[WC] MoHfFeAl in P4mm: DOS within ~0.2 eV of E_F = 0.915 states/eV per atom, average band velocity magnitude at E_F = 2.434 10⁵ m/s, near-E_F spin polarization = 37.27 %, largest local magnetic moment (spin contribution) = 1.047 Bohr magnetons
[LDA] Ti3Mo4 in R-3m: DOS within ~0.2 eV of E_F = 1.221 states/eV per atom
[LAK] PdAl2 in Fm-3m, +3.6% biaxial strain in the (001) plane: DOS within ~0.2 eV of E_F = 0.379 states/eV per atom, average band velocity magnitude at E_F = 10.66 10⁵ m/s, E_strained − E_unstrained = 17.21 meV atom⁻¹, average in-plane stress (σ_xx + σ_yy)/2 (tensile > 0) = 4.126 GPa
[r2SCAN-L] RuIrGe2 in P4/mmm, on the lattice of RuNiGe2: DOS within ~0.2 eV of E_F = 0.619 states/eV per atom, average band velocity magnitude at E_F = 4.008 10⁵ m/s
[MS2] CaCu2Ag2 in I4/mmm: DOS within ~0.2 eV of E_F = 0.371 states/eV per atom
[LDA] PbGe4C in I-4m2, at 3 gigapascals: DOS within ~0.2 eV of E_F = 0.231 states/eV per atom
[r2SCAN] Ta3Pd in Pm-3n: DOS within ~0.2 eV of E_F = 0.993 states/eV per atom
[LAK] ordered IrGa0.2Al0.8 in P4/mmm: DOS within ~0.2 eV of E_F = 0.274 states/eV per atom
[PBEsol+SOC] SrMn2Bi2 in I4/mmm, at 0.5 gigapascals: DOS within ~0.2 eV of E_F = 0.172 states/eV per atom, largest local magnetic moment (spin contribution) = 3.822 Bohr magnetons, maximum absolute local orbital moment = 0.095 Bohr magnetons
[MS-PBEl] HfAgNiCu in Pmmm: DOS within ~0.2 eV of E_F = 0.583 states/eV per atom, average band velocity magnitude at E_F = 4.653 10⁵ m/s
[r2SCAN+SOC] Ta4CN3 in P2/m: DOS within ~0.2 eV of E_F = 0.302 states/eV per atom
[HSE06] CrRh in Pmma, at 2 gigapascals: DOS within ~0.2 eV of E_F = 0.821 states/eV per atom, average band velocity magnitude at E_F = 4.399 10⁵ m/s
[HSE06] Mg2ScNi3 in P4/mmm: DOS within ~0.2 eV of E_F = 0.300 states/eV per atom
[r2SCAN] Nb2NiSi2 in Immm: DOS within ~0.2 eV of E_F = 0.263 states/eV per atom, Drude plasma energy ħω_p averaged over directions = 2.672 eV, (ρλ)_avg over directions = 29.37 10⁻¹⁶ Ω m²
[PBEsol] CoPt2Ni in P2/m: DOS within ~0.2 eV of E_F = 1.243 states/eV per atom, average band velocity magnitude at E_F = 3.000 10⁵ m/s, near-E_F spin polarization = -68.52 %, Hill shear modulus = 116.1 GPa, polycrystalline Young's modulus (Hill) = 302.2 GPa, largest local magnetic moment (spin contribution) = 1.921 Bohr magnetons
[WC] MgAuP in P4/nmm: DOS within ~0.2 eV of E_F = 0.111 states/eV per atom